Simulation summary

PBEsol gives a (010) slab of AlInTe3 (space group #14) (t_film = 12.2 Å) a surface energy of 0.22 J/m2.

r2SCAN predicts that neutral Ge on the Te site (Ge_Te) (next to 3 Sb) in a sheet of GST-124 (cell size N_atoms = 28) has a height between the outermost atoms of 11.18 Å, a mean outward shift of the defect site's first shell of neighbours of -0.230 Å and a largest shift of a host atom of 0.250 Å.

r2SCAN gives a (10-10) slab of CCoZr (space group #189) (t_film = 15.4 Å) a net moment of 0.36 μB/atom.

PBEsol predicts that Cu at the Co position (Cu_Co) (14-fold site) in Co3Fe6NiPt2 (space group #99) (8.33% Cu-doped) has a lattice constant a of 2.691 Å, a lattice constant c of 19.57 Å, a mean distance from the doped site to its 14 nearest neighbours of 2.602 Å and a change in volume per atom of 0.321 %.